HSE06 gives the F(O)-Si(Hf) complex in HfSiO4 (I4_1/amd, no. 141) (charge 0, spin 1/2, about C1 symmetry, nucleus: Si with 3 O at 1.70 to 1.75 Å, part of the defect and with the most spin) a local spin population from Voronoi analysis of 0.624 electrons, a spin-up minus spin-down s occupation in the atom's PAW sphere of 0.248 electrons, a PAW-sphere p spin population of the atom of 0.159 electrons and a d-orbital spin population in the atom's PAW sphere of 0.005 electrons. PBEsol on HSE06 geometries predicts that the P(Si)-V(O) complex in zircon-type ZrSiO4 (charge 0, spin 1/2, about Cs symmetry, nucleus: Si with 4 O at 1.63 Å, 3.62 Å from the atom with the most spin) has a local spin population from Voronoi analysis of 0.006 electrons. r2SCAN+rVV10 gives a 6-atom Zn cluster on bare Si(100), with buckled dimers (p(2×2)) (unreacted with the surface) (remark: this method missed its lab check) a total energy difference, heaped or upright configuration minus flat-lying configuration of 1.17 eV. RPBE//rev-vdW-DF2 predicts that Si loss from SiOCH(CH3)2* to give CH3CH(CH3)O* and Si* on Si/Ti-terminated Ti5Si3(0001) (remark: not checked against measurements; the program warned about an electronic state) has an energy change of the surface reaction, each species adsorbed on its own of -0.91 eV. G0W0@ωB97X-D3(BJ)//ωB97X-D3(BJ) predicts that gaseous CoO(OH) (name: hydroxooxocobalt) (remark: not checked against measurements) has an ionisation energy of occupied level 19, counted from the highest, degenerate levels grouped of 30.2 eV. ωB97M-V/C-PCM//B3LYP-D4 gives hydrolysis of the Si–Si bond in the SiGe cluster model Si(OH)3-Si(SiH3)2GeH3 in aqueous solution (associative route in pure H₂O, 3 explicit waters in addition to the reactants) (remark: this method missed its lab check; the change with temperature is unreliable) a decadic logarithm of the Eyring–Polanyi rate per bond in s⁻¹ at 80 °C in neat water of -2.4 and a decadic logarithm of the Eyring–Polanyi rate per bond in s⁻¹ at 160 °C in neat water of -1.1. r2SCAN gives an O atom (bonded to 2 In and 2 Zn at 1.93 to 2.55 Å) in a-InZnO (In:Zn = 1:3) (quenched, defect-free, sample ID 7) (remark: such values missed their lab check; a learned potential made the glass) a NQCC C_Q for ¹⁷O of -2.43 MHz and an electric field gradient asymmetry parameter of 0.77. one-shot HSE06 on r2SCAN+rVV10 orbitals and geometries gives a freestanding (100)-oriented antipolar Pbca HfO2 thin film with a thickness of 6 cation layers (indexing cell 10.0 Å × 5.2 Å × 5.0 Å, NH3 uptake of 2 per 26 Å² per side) (remark: not checked against measurements; the bare film is only metastable) an energy of adsorption on the initially bare film, per NH3 (negative when energetically favoured) of -1.075 eV. HSE06 (partly with r2SCAN force constants) + T-matrix gives Se(O) in tetragonal rutile SnO2 (charge-neutral defect, Se displaced from the lattice site after relaxation) (remark: not checked against measurements) a ν_res, lowest resonant scattering frequency of phonons, sharp or broad, from phase shifts of 2.7 THz. r2SCAN on HSE06 geometries gives the Ga(Hf)-Sc(Hf) complex in ordered Hf0.5Zr0.5O2 (Pc, no. 7) (polar orthorhombic phase, Hf and Zr in alternate (001) planes, charge -1, spin 1/2, about C1 symmetry, nucleus: Zr with 7 O at 2.02 to 2.34 Å, 2.34 Å from the atom with the most spin) (remark: this charge is never the stable one; the isotropic part lacks core polarization; in a test radical the isotropic part was over 25% off the all-electron value) a ⁹¹Zr anisotropic hyperfine coupling constant b (A∥ = a + 2b) of -0.41 MHz. HSE06 on r2SCAN geometries predicts that a Zn atom (bonded to 4 O; 3.95 Å from the defect) at an O vacancy with one H 4.0 Å away (charge -1; as H on metal; the missing O was bonded to 2 In and 1 Ga; the metals nearest to the vacant site are Zn at 1.7 Å, In at 2.0 Å, In at 2.5 Å, Zn at 3.0 Å and Ga at 3.5 Å) in non-crystalline InGaZnO4 formed by cooling at 270 kelvin per picosecond (remark: such values missed their lab check; a learned potential made the glass; it may ionize in a larger cell; metals trap two of the electrons, and in HSE06 such forms are almost never as stable as charge +1) has a C_Q(⁶⁷Zn) of 28.2 MHz. PBEsol predicts that P substituting for Mo at the coincidence interface of tetragonal MoSi2(110) with TiN(001) (one solute atom per 1.06 nm², matched at 6:12 surface cells, rotated by 1.7°, TiN strained by 2.7% and -3.8%) (remark: the same calculation in r2SCAN missed its lab check; an idealized interface, with no sites tried inside the TiN) has a Rice-Wang strengthening energy per solute atom (positive = strengthening, negative = embrittling), solute remaining on the MoSi2 surface of -1.53 eV. transition-state theory on r2SCAN+rVV10 predicts that the reaction As(CH3)3(g) → As(CH3)2* + CH3* (dissociative adsorption; As(CH3)2 goes to the As atom and CH3 to the Al atom) at two bonded surface atoms (bare Al and bare As) on clean AlAs(110) (1.36 nm² cell) (remark: this method missed its lab check on barriers) has a log10 of the pseudo-first-order rate constant (s⁻¹) for reaction of a free site with the gas at 1 Torr and 400 °C of -3.9, a log10 of the pseudo-first-order rate constant (s⁻¹) for reaction of a free site with the gas at 1 Torr and 550 °C of -2.9, a log10 of the pseudo-first-order rate constant (s⁻¹) for reaction of a free site with the gas at 1 Torr and 700 °C of -2.2, a lg(k/s⁻¹) for passage over the barrier from the adsorbed state at 400 °C of -1.4, a lg(k/s⁻¹) for passage over the barrier from the adsorbed state at 550 °C of 1.3 and a lg(k/s⁻¹) for passage over the barrier from the adsorbed state at 700 °C of 3.1. r2SCAN predicts that an O atom (bonded to 1 In and 2 Ga at 1.82 to 2.14 Å) in a-InGaO (In:Ga = 1:2) (quenched, defect-free, sample ID 6) (remark: such values missed their lab check; a learned potential made the glass) has a NQCC C_Q for ¹⁷O of 4.28 MHz and an electric field gradient asymmetry parameter of 0.47. optB88-vdW//rev-vdW-DF2 gives SiH3SiHSiH3 on NiSi(111), Ni/Si-terminated, precovered with EtCp at 1.9 nm⁻² (1.54 nm² surface supercell) (remark: the same calculation in rev-vdW-DF2 missed its lab check on clean surfaces; the clean surface's cell may differ in width) a weakening of adsorption relative to the clean surface (positive if weaker) of -0.11 eV. r2SCAN gives an O atom (bonded to 2 In and 1 Ga; 3.89 Å from the defect) at an O vacancy with one H 2.6 Å away (charge -1; as H on metal; the missing O was bonded to 3 In; the metals nearest to the vacant site are In at 1.7 Å, In at 1.8 Å, In at 2.3 Å, In at 3.1 Å and Ga at 3.4 Å) in amorphous In-Ga-Zn-O (In:Ga:Zn = 2:1:1) (remark: not checked against measurements; a learned potential made the glass; it may ionize in a larger cell; metals trap two of the electrons, and in HSE06 such forms are almost never as stable as charge +1; without the cell's charged background, about 0.2 eV higher per unit of positive charge; with the core hole its sign may differ) an initial-state O 1s binding energy relative to the average for oxygen in the defect-free film of -0.58 eV and an O 1s binding energy shift without final-state effects, relative to the same atom in the absence of the defect of -0.06 eV. ωB97M-V//ωB97X-D3(BJ) predicts that the pre-reactive complex for the protonolysis reaction TaF5 + PH3 → Ta(PH2)F4 + HF in the gas phase (spin-zero state) (remark: not checked against measurements) has a relative enthalpy at 298 K (vs. separated reactants) of -56.2 kJ mol⁻¹. PBEsol gives adsorbed atomic S on the (0001) surface of Ru (P6_3/mmc, no. 194) (fcc-site S halfway across the terrace, with 3 S–Ru bonds to terrace atoms, one S for every 8.1 Å of step, close-packed, square-faceted A step on unreconstructed vicinal (01-19) with alternating A and B steps an average of 10.5 Å apart) a vertical distance above the unrelaxed terrace plane of 1.71 Å and a minimum S-Ru distance of 2.31 Å. HISS gives C(O) in A-type La2O3 (M_tot = 1 μ_B at q = +5, M_tot = 0 μ_B at q = +4, metastable state at q = +4) (remark: one charge is never the lowest (negative U); an unsure charge correction; the host also self-traps holes; such barriers missed their lab check, and real ones can be far lower) a height of the crossing point above the initial-state minimum in the configuration coordinate diagram, hole capture at q = +4 of 0.23 eV and a hole capture barrier from Marcus theory (initial charge state +4) of 0.27 eV. rev-vdW-DF2 predicts that the band of the bend of CH bonded to two C and O (2 modes per cell) at the reacting site after the step O-HfCl3* + iPrOH → O-HfCl2(OiPr)* + HCl (earlier: HfCl4 binds at O-H and loses Cl as HCl) on α-cristobalite SiO2(101) with 4.9 single silanols per nm² (1.6 nm² cell) (remark: not checked against measurements; the product may have lower forms) has an IR intensity per cell with the field normal to the surface of 0.9 km/mol. PBEsol at r2SCAN's lattice predicts that interstitial Li in wurtzite ZnO (P63mc) (charge +1, C3v symmetry) has a mean separation of the defect's lithium atom from 3 neighbouring oxygen atoms of 1.927 Å. ωB97M-V//r2SCAN+rVV10 predicts that the etch step CHF3(g) → CHF2 (on 1 O and 1 Ti) + F (on 1 Ti) (CHF3 breaking its C-F bond) on pristine TiO2-terminated (001) facet of SrTiO3 in its tetragonal phase (surface unit cell of 1.21 nm²) (remark: not checked against measurements) has an adsorption energy of the reactant in the initial state, negative when bound of -0.65 eV and a reaction energy from the separated reactants to the product of -2.43 eV. HSE06 on r2SCAN+rVV10 geometries predicts that tin substituting for zinc at the 180-degree domain wall on (21-30) in wurtzite ZnO (IDB* wall with one kink per 2.5 unit cells, moving by kink propagation, q = +2, wall area per defect 89 Å²) (remark: not checked against measurements) has an intrinsic domain-wall motion barrier (no defect) for the same wall area of 0.486 eV. HSE06 predicts that Nb(Al) in ordered In0.25Al0.75As (P-43m, no. 215) (atomically ordered alloy) (remark: a charge may not be stable) has a max. stable charge state q of 2 e. r2SCAN predicts that an O atom (bonded to 1 In, 1 Ga and 2 Zn; 2.60 Å from the defect) at interstitial H (charge +1; as a hydroxyl; nearest metals In at 2.4 Å, In at 2.4 Å, Ga at 2.4 Å, Zn at 2.6 Å and Zn at 3.2 Å) in amorphous In-Ga-Zn oxide (In:Ga:Zn = 3:1:2) (remark: such values missed their lab check; a learned potential made the glass) has a NQCC C_Q for ¹⁷O of -4.33 MHz and an electric field gradient asymmetry parameter of 0.42. rev-vdW-DF2 predicts that an ordered monolayer of the carboxylic acid C13H26O2 (R-COOH → RCOO* + ½ H2, R = dodecyl) on bare RuAl(110) surface (packing density 3.99 molecules/nm², 1 per supercell) (remark: this kind of calculation missed its lab check; r2SCAN+rVV10's magnetism here may be an artefact; such tilts were far too large) has a cant angle of the chains from the surface normal of 44 °. PBEsol gives wurtzite GaN with Zn on 25% of the cation sites and Ge on 25% of the cation sites (stress-free, one quasi-random Ga24Zn12Ge12N48 cell, single domain) (remark: not checked against measurements) a piezoelectric constant e33 of 0.66 C/m², a piezoelectric constant e31 of -0.38 C/m², a piezoelectric constant e15 of -0.27 C/m² and an effective thin-film piezoelectric coefficient e31,f of -0.55 C/m². HSE06 gives Sb interstitial migration in rock-salt MgO (path: the lowest for long-range travel, charge -1) (remark: not checked against measurements) an E_mig of 0.78 eV, a migration volume ΔVm = ∂Em/∂P of 4.3 Å3, a rate of change of the diffusion barrier with equibiaxial tensile strain in the (001) plane, lowest value over orientations of -91 meV/%, a strain derivative of the migration barrier for biaxial strain in the (001) plane (tensile positive), maximum over orientations of -46 meV/%, a min. dE_m/dε over orientations (uniaxial stress ∥ [110], tensile ε > 0) of -119 meV/% and a maximum strain derivative of the migration barrier over orientations, uniaxial stress along [110] (tensile strain positive) of 32 meV/%. PBEsol predicts that B(In) in bixbyite In2O3 (C2-symmetric In site, q = +3, 1 unpaired electron(s), off-centre B) (remark: rough, as an atom is too loosely held to be harmonic) has a minimum principal value of the onsite force-constant tensor Φii of the boron atom of 19.8 eV/Å², an on-site IFC of B (intermediate axis) of 22.7 eV/Å² and an on-site force constant of B along the stiffest direction of 32.1 eV/Å². r2SCAN predicts that Ti substituting for Ni at the Σ3 (111)[1-10] symmetric tilt grain boundary in fluorite NiSi2 (substituting for Ni 0.9 Å from the boundary plane, one solute atom per 0.88 nm²) (remark: not checked against measurements; a lower, rearranged form isn't counted; the solute relaxes over 1 Å off that site) has a segregation energy from its most stable form, off the lattice sites beside an empty Ni site, in bulk NiSi2 (negative if bound) of -0.90 eV. rev-vdW-DF2 predicts that Ni(CH2CHCH2)2* ⟶ Ni(CH2CHCH2)* + CH2CHCH2* on Al/Ni-terminated NiAl(110) with a C2H5 areal density of 5.3 per nm² (0.94 nm² surface supercell) (remark: the layer has a lower arrangement that the search missed; the layer rearranges into a higher form than its reference, and a lower one may exist) has a transition-state Ni–C bond length for the bond being broken of 2.60 Å, a TS imaginary mode frequency with a frozen slab (absolute value) of 76 cm^-1, a net adsorbate charge at the transition state from Bader analysis of -1.07 e and a change in forward activation energy on including zero-point energy of -0.03 eV. r2SCAN-D4//ωB97X-D3(BJ) predicts that an intermediate of the gas-phase ligand exchange YCp3 + AlH3 → YHCp2 + AlH2Cp (singlet, with both the old and the new bonds) (remark: not checked against measurements) has a relative enthalpy at 298 K (vs. separated reactants) of -99.8 kJ mol⁻¹.